DFT results

## m-HfO<sub>2</sub>, N–Sr complex (N<sub>O</sub>–Sr<sub>Hf</sub>), defect charge +2, S = 1/2, O position (3 × Hf, d<sub>avg</sub> = 2.08 Å), ~C1 point symmetry
HSE06 results
net unpaired spin on all hafnium atoms combined: 0.02 electrons
net unpaired spin on all nitrogen atoms combined: 0.68 electrons
net unpaired spin on all oxygen atoms combined: 0.30 electrons
net unpaired spin on all strontium atoms combined: 0.00 electrons

## a-Ga<sub>2</sub>O<sub>3</sub>, O atom (bonded to 3 Ga; 3.32 Å from the defect) at an O vacancy (charge +2; the missing O was bonded to 3 Ga; nearest metals Ga at 2.4 Å, Ga at 2.5 Å, Ga at 2.7 Å, Ga at 3.1 Å and Ga at 3.7 Å)
LAK on r2SCAN geometries results
remark: such values missed their lab check; a learned potential made the glass; includes a lasting rearrangement of the glass
C_Q(¹⁷O): 6.23 MHz

## freestanding (101)-oriented nonpolar Pbcn Hf<sub>0.5</sub>Zr<sub>0.5</sub>O<sub>2</sub> thin film with a thickness of 8 cation layers, hkl relative to a 4.9 Å × 5.7 Å × 5.2 Å cell, alternating Hf and Zr cation planes, each surface covered with 3 H<sub>2</sub>O per 41 Å² cell
r2SCAN+rVV10 results
remark: not checked against measurements; sensitive to the arrangement of H; the k-mesh can miss a band edge
ionisation energy I (mean of top and bottom faces): 6.21 eV
electron affinity referenced to the mean vacuum level of the two surfaces: 1.21 eV
calculated VBM–CBM gap (counting any surface states): 5.0 eV

## β-Si3N4(0001) with 6.0 NH2 and 6.0 NH per nm², band of the N-H stretch of hydrogen-bonded NH2 bonded to Hf and Si (the higher in wavenumber of 2 such; one mode per cell) at the reacting site before the step N-HfCl2(NH2)* + NH3 → N-HfCl(NH2)2* + HCl (earlier: HfCl4 binds at N-H and loses Cl as HCl, then NH3 replaces the grafted group's Cl with NH2, releasing HCl), 1.5 nm² cell
rev-vdW-DF2 results
average length of the bonds undergoing the stretching vibration: 1.033 angstrom

## amorphous indium silicon oxide (In:Si = 14:1 in atomic ratio) with interstitial hydrogen
HSE06 results
remark: a learned potential made the glass; not checked against measurements; the RPA puts such levels lower in energy
RMS deviation of the transition level E(+1/-1) from its site average (only the hydride considered at q = -1): 0.16 eV

## Si<sub>3</sub>H<sub>8</sub>* → SiH<sub>3</sub>SiH<sub>2</sub>SiH<sub>2</sub>* + H* on Ni/Si-terminated NiSi(111) with 1.9 Me-amd per nm², 1.54 nm² cell, Me-amd: N,N'-dimethylacetamidinate
RPBE//rev-vdW-DF2 results
remark: the layer rearranges into a higher form than its reference, and a lower one may exist; the search may have missed a lower arrangement of the layer; the saddle is mainly another motion than the bond's breaking; a reactant or product has no intact minimum
saddle-point energy with respect to the gaseous reactant: 0.62 eV

## polar orthorhombic (Pca21) ZrO2 with Ba on 6.25% of the cation sites and Nb on 12.5% of the cation sites, stress-free, one quasi-random Zr26Nb4Ba2O64 cell, single domain, axis 1 the long one and 3 along the polarization as counted from fluorite
HSE06 results
remark: not checked against measurements
elastic constant C<sub>11</sub>: 193 GPa
elastic constant C<sub>22</sub>: 311 GPa
elastic constant C<sub>33</sub>: 285 GPa
elastic constant C<sub>23</sub>: 83 GPa
elastic constant C<sub>13</sub>: 29 GPa
elastic constant C<sub>12</sub>: 59 GPa

## AlN(10-10), with one F on each top Al and one H on each top N, band of the antisymmetric Al-N stretch of NH bonded to three Al (7 modes per cell), cell area 0.9 nm²
r2SCAN+rVV10 results
remark: not checked against measurements
integrated IR absorption intensity per cell, polarised along the surface normal: 1.5 km/mol